Computed values

Formula & Symmetry & Case & Functional & Result \\
\hline
Ti2AgPdGa2 & P-6m2 & - & DFT-PBEsol & lowest optical phonon frequency at Γ (imaginary shown as negative) 83.07 cm⁻¹; phonon-limited in-plane resistivity ρab at room temperature 83.67 μΩ-cm; ρph(300 K) along c 15.31 μΩ-cm; electron-phonon coupling constant λ 0.533; electron MFP at room temperature 3.045 nm \\
Hf2Au2CuZnAl2 & P-4m2 & - & DFT-PBEsol & lowest optical phonon frequency at Γ (imaginary shown as negative) 12.65 cm⁻¹ \\
Cs4AuAgAs2 & C2/m & - & r2SCAN+D3(BJ)-ATM & lowest optical phonon frequency at Γ (imaginary shown as negative) 37.90 cm⁻¹ \\
NiCu2In4 & R-3m & +3% biaxial strain in the (0001) plane, other dimensions held & DFT-r2SCAN & lowest optical phonon frequency at Γ (imaginary shown as negative) 61.67 cm⁻¹ \\
Hg4Se3Te & R-3m & - & DFT-PBEsol & lowest optical phonon frequency at Γ (imaginary shown as negative) -27.82 cm⁻¹ \\
Ta4Nb4NiPd3 & I4mm & at 3 GPa & DFT-PBEsol & lowest optical phonon frequency at Γ (imaginary shown as negative) 57.08 cm⁻¹ \\
InGa2As3 & I-4m2 & - & DFT-r2SCAN & lowest optical phonon frequency at Γ (imaginary shown as negative) 60.28 cm⁻¹; lattice thermal conductivity (κxx + κyy + κzz)/3 at room temperature 20.13 W/(m·K); lattice thermal conductivity κ⊥ (normal to c) at room temperature 22.08 W/(m·K); c-axis phonon thermal conductivity κph at room temperature 16.23 W/(m·K); directionally averaged lattice thermal conductivity at room temperature without isotope scattering 20.32 W/(m·K) \\
Zr3SSe3Te2 & P3m1 & - & rVV10 & lowest optical phonon frequency at Γ (imaginary shown as negative) 19.25 cm⁻¹ \\